gaseous GaH3(NMe3)⁺ (doublet, cation of: trihydrido(trimethylamine)gallium) was studied in ωB97X-D3(BJ), where its Hirshfeld charge on the Ga atom equals 0.48 e, its least positive Hirshfeld charge on one lone H on the central Ga equals -0.06 e, its most positive Hirshfeld charge on one lone H on the central Ga equals 0.02 e, its Hirshfeld charge on the trimethylamine ligand equals 0.53 e, its Hirshfeld spin population on the Ga atom equals 0.33 and its lowest Hirshfeld spin population on one lone H on the central Ga equals -0.01. Within ωB97X-D3(BJ), gaseous GaCl2(Me-amd) (name: dichloro(N,N'-dimethylacetamidinato)gallium) is found to have a Hirshfeld charge on the Ga atom of 0.47 e, a Hirshfeld charge on each Cl atom of -0.25 e and a Hirshfeld charge on the N,N'-dimethylacetamidinato ligand of 0.03 e.